With r2SCAN with half a core hole, we obtain for the mean spectrum of 8 random O atoms in amorphous InGaZnO4 (cooled at 3 K/ps) (defect-free, quenched sample 4, 1 eV broadening, energy scale calibrated to ZnO's measured peak) (remark: not checked against measurements; a learned potential made the glass) an O K-edge peak absorption cross section (single peak) of 0.95 Mb.